First-principles data

TASK predicts that the (110) face of chromium titanium telluride (CrTi2Te4) in C2/m, No. 12 (d_slab = 7.2 Å) has a computed band gap of 0.00 eV.

MACE-MPA-0 (machine-learned potential) predicts that a neutral Se vacancy in Zr3Se2Te4 in P-3m1 (36-atom cell, from the pure elements) (remark: doubtful: it includes the strain energy of another functional's geometry) has a defect formation energy of 2.69 eV.

r2SCAN gives the (11-20) face of strontium gold germanide (SrAu6Ge) in R-3m, No. 166 (d_slab = 10.3 Å) a surface energy of 0.83 J/m².

MS-PBEl predicts that RhPtAl2 in Cmmm has a density of states within about 0.4 eV of the Fermi level of 0.302 states/eV per atom.